Simulation summary

LaGaOS2 (Pca21) by r2SCAN meta-GGA => phonon frequency ω of the mode with the highest Raman intensity 225 cm-1, area % of the strongest Raman peak 38, scattering efficiency of the strongest Raman line 750 ×10⁻⁹ per cm per sr, differential Raman cross section per unit volume summed over all lines 2000 ×10⁻⁹ per cm per sr, mean optical dielectric constant 5.41
hexagonal Sc2RuAl3 (P6_3/mmc) by r2SCAN meta-GGA => √⟨u²⟩ per Cartesian component for Sc at 298 K 0.081 Å, √⟨u²⟩ per Cartesian component for Ru at 298 K 0.073 Å, √⟨u²⟩ per Cartesian component for Al at 298 K 0.074 Å
(NH4)2SnF6 (P-3m1) by r²SCAN+rVV10 (remark: has imaginary modes) => largest imaginary phonon frequency -128 cm-1, upper limit of the phonon spectrum 3481 cm-1, maximum ω_LO(Γ) 3481 cm-1
δ-chromium metal, at 300 K by r2SCAN meta-GGA => phonon frequency at which cumulative κ_lat reaches 50% of the total 172 cm-1, phonon frequency at which cumulative κ_lat reaches 90% of the total 268 cm-1
triclinic AgCN4H4 (P-1), mobile holes (h⁺) by r²SCAN+SOC => Seebeck coefficient at 600 K and a carrier concentration of 1e+18 cm⁻³ 680 μV/K, Seebeck coefficient at 600 K and a carrier concentration of 1e+19 cm⁻³ 481 μV/K, Seebeck coefficient at 600 K and a carrier concentration of 1e+20 cm⁻³ 285 μV/K, Seebeck coefficient at 600 K and a carrier concentration of 1e+21 cm⁻³ 105 μV/K
In4As3P (P-43m), holes by r²SCAN+SOC (remark: The undoped crystal's own electrons and holes change the coefficient by 10 μV/K or more up to 10¹⁸ per cm³ at 600 K and up to 10¹⁹ at 900 K, and the second set's often at heavier doping and lower temperature too. Those values, of which some even have their sign reversed, hang on the gap, and on giving electrons and holes the same relaxation time. r2SCAN usually makes a gap too narrow. HSE06 gives these bands a gap of 0.57 eV) => Seebeck coefficient at 600 K and a carrier concentration of 1e+18 cm⁻³ 136 μV/K, Seebeck coefficient at 600 K and a carrier concentration of 1e+19 cm⁻³ 364 μV/K, Seebeck coefficient at 600 K and a carrier concentration of 1e+20 cm⁻³ 196 μV/K, Seebeck coefficient at 600 K and a carrier concentration of 1e+21 cm⁻³ 81 μV/K
monoclinic CeCrOS2 (C2/m) by r2SCAN meta-GGA => magnetization M 0.80 μB per atom
La3Re2O10 (C2/m) by r²SCAN and HSE06 => ω_LO,max 777 cm-1